Calculated properties

| formula | space group | case | method | remark | theoretical minimum direct energy gap [eV] |
|---|---|---|---|---|---|
| monoclinic Sn2GeS2Se4 | C2/m, No. 12 | atomically thin sheet, thickness 1 layer | HSE06+D3 | doubtful: differences from other cells or methods may come from unequal k-meshes, smearings or other settings | 1.274 |